Calculated properties

SnTi4C2Sb (No. 187) by r²SCAN -> enthalpy of formation -0.78 eV atom⁻¹